At the r²SCAN+rVV10 level, the Wulff shape of α-PbO2-type (Pbcn) GeO2 (with water at a chemical potential of -1.5 eV from a free molecule's energy at 0 K, built from the faces (001), (100), (110)) (remark: not checked against measurements) shows an area share of the (110) faces of 74 %, an area share of the (001) faces of 26 % and an area share of the (100) faces of 0.0 %.